Relaxed structures from a DFT study of interstitial H near the interface of Al2O3 on In-terminated InAs(001)

They can include metastable forms and reference structures, such as a clean host or a free molecule. Learned potentials proposed many of the starting structures, and made any amorphous part.

A periodic cell (Al124As80H5In96O208, charge +1), relaxed in HSE06:
513
Lattice="12.2171 12.2171 0 -12.2171 12.2171 0 -0.1269 -0.2775 28.9809" pbc="T T T"
In 3.301 5.484 0.017
O -2.045 9.756 0.029
In 3.282 17.677 0.009
In -9.537 12.367 0.303
In 2.67 12.373 0.329
In -5.892 8.689 0.426
In 6.296 8.816 0.512
In 6.13 15.162 0.514
In -0.307 21.269 0.549
In -3.234 6.113 0.611
In -0.148 8.804 0.591
In 9.239 11.842 0.606
In -3.293 18.385 0.566
In -3.434 12.406 0.731
In -6.087 15.248 0.682
H -2.565 9.697 0.837
As 1.424 4.179 1.44
As 1.404 16.434 1.468
As 4.459 19.545 1.637
As 4.469 7.337 1.651
As 1.448 10.543 1.78
As 4.385 13.7 1.847
As 1.458 22.799 1.799
As -1.485 13.633 1.932
As 10.746 13.553 1.878
As -7.804 13.656 1.861
As -4.774 10.558 1.96
As 7.425 10.627 1.998
As 7.522 16.746 2.057
As -1.614 19.638 2.102
As -1.585 7.367 2.198
As -4.651 16.805 2.154
In 3.02 8.962 3.231
In 3.015 21.183 3.209
In 2.88 2.993 3.331
In 0.123 5.735 3.285
In 9.148 15.134 3.338
In 2.863 15.222 3.341
In 0.07 18.038 3.25
In 9.038 9.052 3.438
In -0.023 12.03 3.419
In -6.299 12.11 3.45
In 5.894 12.165 3.43
In 5.918 18.233 3.448
In 0.022 24.289 3.448
In 5.906 6.055 3.5
In -3.137 9.044 3.524
In -3.024 15.208 3.451
As 1.517 7.427 4.805
As 1.509 19.666 4.794
As -1.515 4.381 4.882
As 4.411 4.447 4.934
As -4.722 7.517 4.943
As -7.764 10.48 4.877
As 4.454 10.502 4.867
As -10.728 13.639 4.938
As -4.648 13.625 4.865
As 1.457 13.618 4.905
As 7.559 13.63 4.863
As -1.482 16.683 4.941
As 4.415 16.668 4.926
As -1.593 22.784 4.912
As 7.506 7.549 4.961
As -1.58 10.57 4.967
In -3.105 5.943 6.345
In -0.04 8.933 6.375
In -9.229 12.062 6.418
In -3.158 12.1 6.448
In 2.97 12.061 6.403
In 9.064 12.086 6.419
In -6.199 15.139 6.398
In 6.019 15.14 6.398
In -3.125 18.201 6.385
In -0.059 21.18 6.353
In -0.079 2.877 6.476
In 2.961 5.993 6.49
In -6.199 9.049 6.474
In 6.011 9.07 6.474
In -0.065 15.096 6.472
In 2.955 18.218 6.47
As -1.606 7.449 7.914
As 1.441 10.523 7.9
As -7.694 13.586 7.936
As 4.512 13.583 7.923
As -4.658 16.669 7.908
As 7.566 16.669 7.899
As -1.603 19.698 7.927
As 1.437 22.746 7.894
As 1.428 4.43 7.978
As 4.53 7.501 7.984
As -4.671 10.574 7.985
As 7.545 10.588 7.983
As -1.631 13.609 7.974
As 10.576 13.599 7.967
As 1.439 16.65 7.974
As 4.527 19.711 7.98
In -3.131 8.987 9.447
In -9.203 9.08 9.435
In 3.016 9.076 9.447
In -0.096 12.035 9.436
In -0.097 24.261 9.432
In -0.142 5.905 9.498
In -6.183 12.111 9.529
In 6.028 12.116 9.527
In -9.239 15.109 9.46
In 2.981 15.105 9.456
In -3.164 15.156 9.476
In 9.052 15.152 9.472
In -0.142 18.129 9.484
In -6.168 18.158 9.499
In 6.055 18.153 9.491
In -3.14 21.223 9.456
As 1.489 7.465 10.85
As 1.485 19.69 10.836
As 1.411 1.375 10.97
As -4.634 7.464 11.008
As -1.604 10.52 10.961
As -7.74 10.607 11.028
As 4.478 10.607 11.035
As 1.413 13.587 10.967
As -4.666 13.667 11.043
As 7.543 13.675 11.044
As -7.698 16.59 10.999
As 4.529 16.583 10.99
As -4.639 19.689 11.014
As -1.609 22.757 10.961
As -1.658 4.387 11.081
As -1.652 16.609 11.074
In 0.019 21.213 12.35
In 2.946 5.945 12.413
In 0.019 8.978 12.366
In 2.947 18.161 12.381
In -6.197 9.009 12.482
In 6.016 9.013 12.498
In -3.114 12.083 12.472
In 9.1 12.099 12.477
In -0.12 2.81 12.576
In -3.126 5.981 12.623
In -9.258 12.18 12.558
In 2.955 12.176 12.563
In -0.123 15.023 12.567
In -6.208 15.129 12.646
In -3.121 18.203 12.614
In 6.007 15.132 12.655
As -1.394 7.484 13.918
As 4.38 7.507 13.919
As -4.728 10.644 13.93
As 7.485 10.659 13.934
As -1.394 19.719 13.896
As 4.365 19.732 13.884
As 1.419 4.435 13.99
As 1.414 10.55 13.965
As 1.429 16.651 13.958
As 1.415 22.777 13.958
As -1.565 13.429 14.178
As 10.654 13.438 14.187
As -7.76 13.609 14.212
As 4.448 13.612 14.219
As -4.752 16.743 14.194
As 7.449 16.755 14.207
In -3.007 9.157 15.167
In 9.209 9.158 15.152
In -3.451 14.788 15.371
In 8.761 14.798 15.37
In 3.175 3.287 15.529
In -9.28 9.145 15.52
In 2.937 9.142 15.537
In 3.155 15.506 15.53
In 0.001 18.167 15.522
In -0.013 5.938 15.575
In 5.738 6.009 15.626
In 5.684 18.239 15.61
H -3.982 19.936 15.637
H -3.931 7.696 15.679
In -0.206 11.651 15.706
In -6.329 11.874 15.708
In 5.882 11.883 15.712
In -0.197 23.875 15.708
O -5.02 13.533 16.002
O 7.202 13.541 15.997
O -7.483 10.087 16.111
O 4.737 10.08 16.122
O -1.226 9.899 16.269
O -1.225 22.127 16.256
O 4.012 5.016 16.488
O 3.982 17.235 16.49
O -1.331 17.344 16.737
O -1.276 5.17 16.892
O 6.387 7.544 16.921
O -5.831 7.555 16.871
O 1.402 6.718 16.994
O 1.379 18.941 16.975
O 3.77 19.919 17.114
O 3.77 7.707 17.171
Al -7.054 8.759 17.199
Al 5.167 8.761 17.221
O -11.052 12.294 17.222
O 1.166 12.284 17.205
O 2.394 2.618 17.347
O -3.934 9.817 17.257
O 8.329 9.808 17.268
O 2.351 14.832 17.333
O -3.298 14.863 17.414
O 8.928 14.881 17.415
O 1.73 9.623 17.478
O 1.748 21.85 17.469
Al 3.039 6.094 17.565
Al -4.274 8.074 17.572
Al 7.955 8.075 17.581
Al 3.018 18.325 17.575
O -2.477 19.936 17.586
O -2.483 7.743 17.654
Al -2.429 18.16 17.732
O -0.747 1.823 17.793
Al -4.965 13.562 17.77
Al 7.268 13.574 17.764
O -0.781 13.984 17.787
O -4.068 17.536 17.799
Al -1.499 21.415 17.842
Al 0.931 1.689 17.936
O -4.037 5.345 17.892
Al -2.408 5.98 17.852
Al -1.471 9.192 17.861
O -6.218 12.28 17.924
O 6.016 12.29 17.916
Al 0.9 13.888 17.923
Al 1.339 8.07 18.145
Al 1.324 20.298 18.12
Al -10.367 11.149 18.377
Al 1.849 11.149 18.37
O -3.573 12.663 18.449
O 8.669 12.683 18.438
Al -3.556 10.94 18.534
Al 8.673 10.961 18.53
Al -3.998 3.768 18.581
O -6.55 9.613 18.609
O 5.714 9.632 18.603
Al -4.013 15.984 18.557
Al -2.253 13.956 18.708
Al 9.994 13.977 18.703
O -5.508 15.001 18.72
O 6.726 15.003 18.722
O -1.794 10.657 18.803
O 10.431 10.668 18.799
O -0.221 8.441 18.928
O -8.803 11.488 18.92
O 3.423 11.474 18.888
O 2.586 17.098 18.942
O -0.224 20.687 18.9
Al 2.94 3.148 18.965
O 2.622 4.89 18.953
Al -7.13 11.231 18.983
Al 5.1 11.246 18.98
Al 2.895 15.357 18.954
O -4.708 7.737 19.281
O 7.571 7.714 19.309
O 2.427 19.574 19.292
O 2.403 7.37 19.355
O -6.692 17.348 19.432
O 5.517 17.365 19.388
O -2.211 18.103 19.474
O 1.603 2.14 19.599
O -2.188 5.924 19.602
O 1.559 14.347 19.586
O -2.972 3.059 19.854
Al -5.821 6.503 19.889
Al 6.375 6.52 19.881
O -11.435 11.535 19.87
O 0.777 11.55 19.855
O -3.04 15.238 19.853
O -4.18 10.209 19.965
O 8.034 10.239 19.953
Al -6.418 15.76 20.04
Al 5.756 15.769 19.994
Al -1.032 11.515 20.147
Al 11.191 11.517 20.147
O -7.984 14.862 20.087
O 4.201 14.868 20.053
Al -5.655 9.145 20.181
Al 6.567 9.188 20.197
O -1.614 13.154 20.303
O 10.634 13.162 20.292
O 0.213 18.419 20.322
Al 1.967 5.718 20.433
O 0.237 6.163 20.401
O -6.949 7.807 20.383
O 5.274 7.838 20.354
Al 1.921 17.93 20.409
O -0.643 3.38 20.545
O -0.709 15.624 20.468
Al -1.099 17.277 20.537
Al 3.561 20.124 20.533
Al -1.074 5.016 20.581
Al -0.578 7.814 20.582
Al 3.567 7.935 20.557
Al -0.586 20.06 20.557
O 5.544 10.831 20.743
O -6.671 10.79 20.754
Al -3.16 18.865 20.808
O -2.325 20.404 20.939
Al -3.112 6.561 21.015
Al 0.794 15.025 21.022
Al 0.881 2.805 21.06
O -2.315 8.122 21.065
O -9.235 9.416 21.228
O 3.009 9.456 21.232
O -4.751 18.293 21.216
O -4.752 6.063 21.264
Al -2.1 2.387 21.367
Al -3.295 9.716 21.44
Al 8.915 9.764 21.429
Al -10.676 12.157 21.399
Al 1.534 12.203 21.382
Al -2.142 14.611 21.353
O 3.132 6.52 21.513
O -1.617 10.533 21.512
O 10.593 10.561 21.526
O 6.587 15.831 21.531
O 1.655 16.471 21.547
O 3.071 18.739 21.5
O 1.786 4.229 21.579
O -8.922 12.311 21.615
O 3.287 12.356 21.593
Al -7.982 13.865 21.636
O -5.521 15.786 21.569
O -6.291 13.291 21.664
O 5.917 13.391 21.732
Al 4.224 13.928 21.653
O -4.863 8.786 21.932
O 7.364 8.815 21.92
Al -8.134 10.659 21.903
Al 4.102 10.728 21.889
O -2.117 17.775 21.866
O -2.089 5.4 21.985
O 0.327 8.3 21.959
O 0.294 20.508 21.957
O 0.855 1.402 22.111
O 0.797 13.637 22.094
Al -5.62 11.717 22.235
Al 6.611 11.858 22.289
O -3.454 13.874 22.347
O 8.791 13.873 22.303
O 0.842 10.967 22.418
O -3.944 11.138 22.37
O 8.254 11.181 22.362
O 0.847 23.152 22.443
Al 1.684 9.391 22.482
Al 1.662 21.552 22.501
Al -5.141 14.376 22.595
Al -5.246 5.094 22.69
Al 7.136 14.565 22.704
Al -5.11 17.36 22.673
O -8.367 14.928 22.932
O 3.656 14.981 22.889
O -1.259 15.205 22.917
O -1.178 3 22.998
Al 4.094 6.419 22.959
O -6.893 17.378 23
O 5.201 17.378 23.033
Al 3.982 18.638 22.982
Al -0.787 10.786 23.072
Al -0.788 22.987 23.086
O -7.377 7.889 23.217
O 4.856 7.932 23.201
O -6.866 10.921 23.156
O 5.358 11.002 23.16
Al 1.459 16.782 23.33
Al 1.692 4.564 23.382
O 0.313 5.612 23.435
Al -5.659 8.107 23.37
Al 6.567 8.171 23.369
Al 8.993 12.433 23.437
O 0.098 17.834 23.416
O -4.133 3.946 23.475
Al -3.24 12.401 23.451
O -1.375 12.438 23.496
O 10.874 12.442 23.507
O -3.757 16.557 23.495
Al -1.418 4.946 23.607
O -9.215 10.389 23.59
O 2.997 10.455 23.584
Al -0.175 13.931 23.64
Al -1.791 17.196 23.57
Al -0.103 1.681 23.657
Al 0.129 7.477 23.78
O 1.822 8.282 23.806
O -5.061 12.768 23.788
O 7.21 12.856 23.825
Al 0.008 19.656 23.801
O 1.807 20.422 23.814
O -4.938 6.551 23.936
Al -7.387 15.941 23.914
Al 4.636 15.945 23.926
O -4.959 18.844 23.925
O 2.787 17.772 24.039
O 2.981 5.608 24.09
O -1.582 6.74 24.236
O -0.694 9.431 24.181
O -5.841 15.045 24.187
O 6.055 14.959 24.233
O -0.706 21.592 24.157
O 1.166 3.141 24.284
O 1.028 15.359 24.276
O -1.768 18.963 24.289
Al -7.959 11.286 24.43
Al 4.245 11.353 24.427
O -5.597 9.049 24.943
O 8.955 11.332 24.941
O 6.587 9.085 24.965
O -3.271 11.351 24.985
Al 2.635 9.241 25.059
O -7.709 12.867 25.069
O 4.447 12.91 25.103
Al -3.913 15.84 25.087
Al 2.661 21.364 25.06
O 0.661 0.893 25.231
Al -3.864 3.629 25.155
O -2.157 4.23 25.254
O 0.562 13.143 25.266
Al -5.727 13.454 25.322
Al 6.42 13.521 25.33
O -2.184 16.373 25.329
Al -4.698 10.434 25.532
Al 7.49 10.496 25.522
O 4.521 4.391 25.557
O 4.423 16.752 25.582
Al -4.87 6.374 25.733
O 0.455 7.593 25.684
Al 3.31 18.157 25.726
Al -4.988 18.584 25.692
O 0.408 19.767 25.682
Al 3.709 6.039 25.771
O 3.483 7.86 25.81
O -7.986 10.113 25.751
O 4.219 10.193 25.751
O 3.568 19.938 25.778
Al 1.364 2.442 25.88
Al -0.223 9.315 25.898
O -4.045 14.227 25.886
O 8.135 14.252 25.913
Al 1.276 14.691 25.88
Al -0.243 21.475 25.885
Al -1.654 6.896 25.962
O 1.423 10.222 26.01
Al -1.898 19.104 26.003
O 1.444 22.361 25.993
Al -6.999 8.407 26.119
Al 5.145 8.492 26.075
O -4.966 4.614 26.166
O 5.582 6.76 26.243
O -5.745 11.692 26.228
O 6.441 11.748 26.215
O -4.989 16.828 26.153
O -3.388 7.038 26.404
Al -11.525 11.764 26.402
Al 0.646 11.821 26.45
O -0.82 23.121 26.42
O -6.307 6.88 26.531
O -0.848 10.925 26.518
Al 9.715 11.17 26.54
O -3.603 19.324 26.469
Al -2.532 11.181 26.597
Al -8.097 13.549 26.651
Al 4.07 13.598 26.674
Al 5.633 16.26 26.746
Al -1.289 4.045 26.802
O -6.536 14.373 26.751
O -9.441 14.52 26.798
O 5.612 14.454 26.802
O 2.722 14.574 26.751
Al -6.545 16.156 26.775
Al -1.337 16.274 26.846
O -0.674 5.691 26.925
O -1.456 8.421 26.896
O -3.753 9.911 26.931
O 8.405 10 26.938
O -1.568 20.645 26.851
O 0.185 3.103 26.982
O 2.476 5.679 27.039
O 0.169 15.395 27.031
O -0.886 17.967 27.042
Al 0.907 6.581 27.078
Al -7.099 10.931 27.086
Al 5.114 10.974 27.098
O 2.228 17.89 27.092
Al 0.689 18.848 27.169
Al -3.112 8.437 27.644
Al -3.481 14.044 27.557
Al 8.722 14.002 27.59
O -6.695 9.359 27.69
O 5.514 9.361 27.667
O -2.794 12.433 27.747
O 9.534 12.442 27.686
Al -3.153 20.808 27.745
O -2.162 2.916 27.848
O -8.159 12.123 27.752
O 4.04 12.158 27.774
O -2.163 15.132 27.925
O -11.264 12.553 27.991
O 0.941 12.612 28.034
H -2.781 5.157 28.14
H -3.137 17.272 28.093
O -7.16 16.45 28.406
O 5.005 16.5 28.39
O 0.875 19.838 28.538
O 1.038 7.42 28.56
In -0.286 2.037 28.766
In -0.244 14.333 28.834
O -4.185 7.666 28.871
O -4.633 13.836 28.887
O 7.588 13.796 28.868
O -4.239 19.966 28.914
O -2.21 21.956 28.948

A periodic cell (Al124As80H5In96O208, charge -1), relaxed in HSE06:
513
Lattice="12.2171 12.2171 0 -12.2171 12.2171 0 -0.1269 -0.2775 28.9809" pbc="T T T"
In 3.308 5.519 0.042
In 3.307 17.658 0.002
O -2.068 9.993 0.069
In 2.846 12.012 0.209
In -9.545 12.384 0.32
In -5.894 8.736 0.509
In 6.287 8.852 0.487
In -3.269 6.127 0.588
In -0.257 9.008 0.588
In 9.279 11.817 0.593
In 6.117 15.137 0.561
In -3.328 18.368 0.571
In -0.287 21.221 0.55
In -2.927 11.794 0.706
In -6.097 15.273 0.67
As 1.408 4.22 1.452
As 1.424 16.408 1.46
As 4.445 7.397 1.66
As 4.455 19.528 1.65
As 4.365 13.607 1.802
As 1.456 22.785 1.796
As 1.316 10.639 1.918
As -1.467 13.578 1.912
As 10.742 13.558 1.878
As -7.838 13.702 1.868
As -4.811 10.59 2.013
As 7.44 10.637 1.996
As -1.608 7.395 2.129
As 7.504 16.75 2.076
As -1.617 19.611 2.099
As -4.705 16.839 2.181
In 2.923 9.014 3.203
In 0.066 17.999 3.239
In 3.008 21.166 3.212
In 2.849 3.019 3.337
In 0.075 5.795 3.262
In 2.884 15.143 3.301
In 9.135 15.143 3.347
In -3.188 9.026 3.446
In 9.039 9.045 3.422
In -6.329 12.149 3.433
In 5.887 12.182 3.42
In -3.079 15.147 3.351
In 0.015 24.282 3.44
In 5.869 6.107 3.51
In 5.902 18.217 3.48
In -0.083 12.077 3.553
As 1.491 7.438 4.819
As 1.493 19.644 4.792
As -1.523 4.398 4.88
As 4.39 4.469 4.94
As -7.779 10.488 4.869
As 4.443 10.499 4.854
As -10.745 13.64 4.941
As -4.678 13.632 4.871
As 7.561 13.622 4.877
As -1.523 16.625 4.885
As 4.386 16.633 4.924
As -1.595 22.774 4.913
As -4.733 7.513 4.953
As 7.503 7.564 4.971
As -1.67 10.544 4.989
As 1.461 13.646 4.966
In -3.128 5.942 6.346
In -3.125 18.173 6.345
In -0.064 21.165 6.349
In -0.082 8.943 6.364
In 2.974 12.049 6.406
In -9.245 12.054 6.412
In 9.062 12.079 6.42
In 6.009 15.135 6.396
In -6.217 15.153 6.391
In -0.098 2.883 6.468
In 2.93 6.002 6.491
In -6.219 9.049 6.462
In 5.994 9.084 6.467
In -3.21 12.089 6.458
In -0.094 15.118 6.483
In 2.941 18.198 6.465
As -1.631 7.449 7.923
As 1.42 10.52 7.898
As -7.711 13.586 7.932
As 4.504 13.581 7.935
As -4.664 16.67 7.905
As 7.551 16.663 7.91
As -1.614 19.674 7.914
As 1.426 22.738 7.9
As 1.412 4.426 7.985
As 4.52 7.501 7.982
As -4.718 10.574 8.011
As 7.538 10.584 7.99
As -1.664 13.61 7.973
As 10.572 13.595 7.972
As 1.411 16.665 7.995
As 4.506 19.709 7.978
In -3.156 8.992 9.447
In 2.996 9.07 9.436
In -0.118 12.04 9.421
In -3.145 21.204 9.441
In 3.002 21.293 9.446
In -0.103 24.257 9.436
In -0.163 5.906 9.49
In -6.218 12.117 9.55
In 6.02 12.113 9.524
In -9.255 15.099 9.457
In 2.96 15.105 9.45
In 9.041 15.144 9.47
In -3.186 15.154 9.484
In -0.156 18.144 9.512
In -6.177 18.155 9.49
In 6.04 18.159 9.486
As 1.474 7.457 10.847
As 1.47 19.706 10.873
As 1.404 1.367 10.982
As -4.655 7.47 11.018
As -1.627 10.532 10.959
As 4.465 10.598 11.027
As 1.391 13.586 10.964
As 7.534 13.666 11.045
As -7.701 16.575 10.993
As 4.505 16.591 10.987
As -4.643 19.677 11.011
As -1.613 22.736 10.955
As -1.666 4.38 11.08
As -7.77 10.611 11.06
As -4.694 13.675 11.065
As -1.675 16.61 11.091
In 0.003 8.987 12.346
In 2.934 5.922 12.393
In 2.944 18.169 12.399
In 0.018 21.241 12.395
In -6.206 9.021 12.499
In 6.006 8.999 12.48
In -3.129 12.094 12.483
In 9.089 12.074 12.457
In 2.94 12.169 12.543
In -0.128 2.811 12.578
In -3.134 5.978 12.608
In -9.297 12.17 12.601
In -0.137 15.022 12.571
In 5.986 15.131 12.633
In -3.144 18.199 12.637
In -6.237 15.129 12.679
As -1.392 7.477 13.898
As 4.354 7.501 13.888
As 7.477 10.637 13.922
As -1.401 19.713 13.913
As 4.374 19.729 13.916
As 1.443 4.405 13.996
As 1.409 10.545 13.956
As -4.732 10.652 13.955
As 1.426 16.641 13.967
As 1.364 22.816 14.035
As -1.579 13.44 14.197
As 10.631 13.425 14.159
As 4.437 13.6 14.197
As 7.436 16.748 14.183
As -4.794 16.757 14.226
As -7.801 13.618 14.259
In -2.992 9.143 15.147
In 9.195 9.15 15.165
In 8.73 14.775 15.319
In -3.47 14.807 15.388
In 0.016 5.938 15.538
In 2.925 9.124 15.524
In -9.275 9.155 15.523
In 3.168 15.494 15.52
In -0.005 18.151 15.531
In 3.133 3.273 15.638
In 5.639 6.008 15.64
In 5.72 18.227 15.629
H -3.978 7.718 15.651
In -0.203 11.647 15.696
In -6.348 11.887 15.722
In 5.86 11.861 15.685
H -3.976 19.905 15.653
In -0.254 23.964 15.815
O -5.029 13.542 16.021
O 7.166 13.527 15.979
O -7.468 10.069 16.134
O 4.726 10.073 16.108
O -1.22 9.9 16.258
O -1.24 22.144 16.269
O 4.009 17.215 16.484
O 3.955 5.02 16.563
O -1.305 5.091 16.748
O -1.33 17.343 16.764
O -5.81 7.521 16.942
O 6.364 7.527 16.909
O 1.361 6.716 17.017
O 1.399 18.905 16.979
O 3.759 7.697 17.102
O 3.795 19.897 17.146
Al -7.035 8.742 17.223
Al 5.151 8.752 17.205
O 8.274 9.778 17.246
O -10.98 12.273 17.245
O 1.147 12.291 17.216
O -3.826 9.776 17.301
O 2.387 14.819 17.337
O 2.328 2.606 17.442
O 8.945 14.843 17.356
O -3.31 14.882 17.435
O 1.735 9.633 17.471
O 1.754 21.805 17.462
O -2.446 7.688 17.576
Al -4.231 8.043 17.582
Al 7.939 8.035 17.566
Al 3.042 18.3 17.563
O -2.482 19.928 17.601
O -0.781 1.593 17.681
Al -2.403 5.915 17.733
Al 2.996 6.12 17.658
Al 7.23 13.534 17.742
O -4.043 5.292 17.784
Al -1.515 9.2 17.848
Al -4.964 13.567 17.788
O -0.761 14.043 17.814
Al -2.422 18.155 17.768
Al -1.476 21.383 17.837
O -6.201 12.274 17.945
O 5.979 12.266 17.908
Al 0.919 13.903 17.929
O -4.065 17.547 17.859
Al 0.895 1.633 18.022
Al 1.314 8.088 18.141
Al 1.338 20.259 18.124
Al -10.329 11.098 18.369
Al 1.838 11.152 18.373
O 8.637 12.63 18.386
O -3.556 12.678 18.45
Al 8.658 10.912 18.506
Al -3.529 10.958 18.547
Al 8.223 15.945 18.511
O -6.444 9.609 18.594
O 5.664 9.608 18.609
Al 9.968 13.9 18.621
Al -4.032 15.986 18.595
Al -2.241 13.982 18.72
O 6.718 14.981 18.686
O 10.415 10.62 18.795
O -1.77 10.683 18.806
O -5.516 14.988 18.758
O -0.23 8.488 18.921
O -8.764 11.394 18.919
O 3.405 11.489 18.905
O 2.629 17.081 18.938
O -0.216 20.648 18.897
O 2.568 4.87 19.031
Al -7.086 11.202 19.004
Al 5.075 11.226 18.984
Al 2.948 15.344 18.955
Al 2.816 3.119 19.089
O 2.457 7.373 19.282
O -4.587 7.674 19.329
O 7.534 7.705 19.296
O 2.43 19.553 19.309
O 5.559 17.328 19.407
O -2.216 5.883 19.479
O -6.707 17.329 19.453
O -2.177 18.112 19.506
O 1.602 14.345 19.59
O 1.472 2.119 19.699
O -3.047 2.932 19.79
Al -5.816 6.49 19.887
Al 6.373 6.495 19.897
O 8.018 10.209 19.938
O -11.41 11.468 19.851
O 0.786 11.555 19.875
O -3.023 15.261 19.873
O -4.163 10.228 19.969
Al 5.83 15.746 20.027
Al 11.218 11.462 20.123
O -8.031 14.838 20.122
O 4.253 14.862 20.069
Al -6.463 15.738 20.064
Al 6.553 9.149 20.182
Al -5.617 9.152 20.205
Al -1.019 11.532 20.157
O 10.65 13.109 20.219
O -0.695 3.461 20.268
O -6.921 7.811 20.31
O -1.613 13.166 20.312
O 0.242 18.385 20.331
O 0.228 6.241 20.357
O 5.261 7.807 20.367
Al 1.957 17.915 20.401
Al -1.081 5.086 20.533
Al 1.894 5.653 20.502
O -0.68 15.608 20.493
Al 3.59 20.102 20.527
Al -0.573 7.87 20.583
Al 3.552 7.908 20.56
Al -1.076 17.256 20.559
Al -0.582 20.022 20.556
Al -3.168 6.685 20.774
O -6.642 10.742 20.771
O 5.536 10.799 20.754
O -2.311 8.209 20.937
Al -3.143 18.818 20.862
Al 0.833 15.022 21.02
O -2.328 20.369 20.959
Al -2.095 2.333 21.233
Al 0.605 2.774 21.235
O -4.736 6.093 21.246
O -9.213 9.38 21.226
O 2.993 9.433 21.249
O -4.751 18.281 21.239
Al 8.923 9.734 21.405
Al -3.271 9.758 21.442
Al -10.605 12.08 21.369
Al 1.554 12.199 21.396
Al -2.14 14.615 21.374
O 3.063 6.513 21.518
O 10.618 10.512 21.499
O -1.597 10.57 21.535
O 6.756 15.81 21.542
O 1.721 16.448 21.548
O 3.128 18.703 21.481
O -8.854 12.221 21.593
O 3.311 12.341 21.604
O 5.968 13.322 21.616
Al 4.267 13.883 21.63
O -5.542 15.787 21.585
O 1.59 4.244 21.667
O -6.287 13.281 21.663
Al -8.002 13.818 21.66
O -2.06 5.643 21.879
O -4.834 8.805 21.934
O 7.35 8.821 21.923
Al -8.093 10.587 21.939
Al 4.093 10.684 21.942
O -2.105 17.732 21.889
O 0.306 20.476 21.948
O 0.296 8.339 21.984
O 0.819 13.641 22.096
O 1.051 1.293 22.154
Al 6.619 11.751 22.209
O 8.301 11.199 22.296
Al -5.61 11.728 22.259
O -3.93 11.167 22.372
O -3.461 13.89 22.358
O 8.86 13.943 22.365
O 0.876 23.088 22.423
O -0.882 2.711 22.55
Al 1.668 9.39 22.498
O 0.864 10.984 22.454
Al 1.686 21.499 22.491
Al -5.157 14.381 22.616
Al 7.132 14.4 22.565
Al -5.099 5.169 22.708
Al -5.149 17.347 22.705
O 3.906 14.956 22.914
O -1.268 15.216 22.941
O 5.263 5.15 23.007
Al 4.018 6.397 22.976
O -8.358 14.875 22.954
O 5.318 17.409 22.963
Al 4.055 18.629 22.955
O -7.363 7.925 23.113
Al -0.775 10.822 23.099
Al -0.76 22.915 23.063
O 4.817 7.908 23.159
O -6.826 10.894 23.184
O 5.4 10.956 23.162
Al 1.503 16.811 23.32
Al -5.661 8.165 23.386
Al 6.527 8.156 23.357
Al 9.019 12.413 23.427
O 0.132 17.838 23.396
O -3.66 4.46 23.495
Al 1.462 4.643 23.455
O 0.087 5.701 23.53
Al -3.24 12.425 23.469
O 10.901 12.357 23.511
O -1.369 12.47 23.511
O -3.772 16.559 23.532
Al -0.003 1.536 23.61
Al -1.851 5.293 23.644
O -9.176 10.346 23.594
O 3.056 10.486 23.6
Al -0.156 13.95 23.643
Al -1.795 17.148 23.597
O 7.198 12.839 23.737
Al 0.039 7.566 23.834
O -5.063 12.788 23.803
Al 0.018 19.633 23.817
O 1.817 20.398 23.821
O 1.775 8.338 23.859
Al -7.426 15.923 23.93
Al 4.862 15.98 23.903
O -5 18.834 23.928
O -4.959 6.645 23.989
O 2.857 17.769 24.013
O 2.857 5.639 24.109
O 6.466 15.157 24.127
O -0.699 9.465 24.205
O -5.855 15.058 24.201
O 1.051 15.377 24.226
O -0.704 21.535 24.155
O 1.071 3.14 24.295
O -1.767 6.958 24.327
O -1.752 18.909 24.312
Al -7.938 11.262 24.452
Al 4.336 11.395 24.453
O 6.569 9.081 24.937
O 8.919 11.332 24.922
O -5.624 9.074 24.978
O -3.281 11.358 24.981
O 4.587 13.022 24.955
Al -3.836 3.663 25.069
Al 2.655 9.303 25.072
O -7.741 12.852 25.06
Al -3.918 15.834 25.133
Al 2.676 21.346 25.065
O 0.687 0.855 25.236
O 0.623 13.167 25.232
O -2.073 4.208 25.253
Al 6.542 13.533 25.293
Al -5.716 13.475 25.355
O -2.177 16.347 25.36
Al 7.47 10.472 25.549
O 4.58 16.815 25.517
O 4.478 4.437 25.552
Al -4.711 10.457 25.559
O 0.368 7.617 25.72
Al 3.376 18.142 25.702
Al -5.007 18.586 25.705
O 0.433 19.74 25.688
O 3.623 19.925 25.746
Al 3.647 6.073 25.781
Al -4.813 6.448 25.785
O 3.502 7.907 25.791
O -7.997 10.111 25.79
O 4.209 10.266 25.799
O 8.249 14.25 25.835
Al 1.327 14.725 25.833
Al 1.336 2.439 25.876
Al -0.224 9.373 25.936
O -4.046 14.226 25.933
Al -0.242 21.439 25.892
O 1.426 10.247 26.012
Al -1.893 19.049 26.028
O 1.441 22.329 25.997
O -4.869 4.667 26.146
Al -1.665 7.003 26.075
Al 5.167 8.519 26.089
Al -6.978 8.409 26.189
O -5.771 11.71 26.232
O 6.444 11.758 26.185
O -5.016 16.835 26.162
O 5.578 6.784 26.269
Al -11.522 11.734 26.417
Al 0.689 11.859 26.435
O -0.826 23.096 26.401
O -3.383 7.123 26.536
O -0.836 11.014 26.466
Al 9.714 11.184 26.507
Al 4.172 13.741 26.528
O -3.6 19.303 26.469
O -6.277 6.88 26.6
Al -2.527 11.205 26.59
Al -8.124 13.546 26.632
O 5.728 14.569 26.621
O 2.837 14.738 26.564
O -6.588 14.399 26.716
Al -1.253 4.073 26.802
O -9.458 14.528 26.774
Al -6.585 16.176 26.773
Al 5.739 16.353 26.756
O 8.45 9.981 26.917
Al -1.303 16.219 26.872
O -1.546 20.594 26.87
O 0.221 3.138 27.012
O -0.716 5.744 27.013
O -1.45 8.53 26.985
O -3.772 9.959 26.952
O 0.224 15.363 27.019
O -0.852 17.921 27.047
O 2.438 5.771 27.086
Al -7.106 10.945 27.118
O 2.284 17.878 27.062
Al 0.859 6.66 27.159
Al 5.095 11.03 27.178
Al 0.722 18.809 27.164
O 5.679 9.401 27.597
Al 8.757 14.031 27.556
O -6.703 9.377 27.739
O 4.191 12.425 27.671
O 9.525 12.441 27.67
Al -3.493 14.034 27.655
Al -3.086 8.585 27.81
O -8.18 12.138 27.76
O -2.809 12.416 27.775
Al -3.137 20.791 27.751
O -2.118 2.922 27.851
O -11.276 12.542 27.998
O 1.071 12.584 28.009
O -2.093 15.071 27.95
H -2.95 5.069 28.128
H -3.11 17.238 28.118
O -7.203 16.482 28.399
O 5.034 16.482 28.378
O 0.904 19.789 28.544
O 0.956 7.582 28.587
In -0.268 2.071 28.785
H 3.634 10.245 28.753
O 7.573 13.868 28.788
In -0.145 14.253 28.829
O -4.688 13.982 28.872
O -4.239 19.964 28.918
O -4.185 7.728 28.959
O -2.186 21.929 28.953
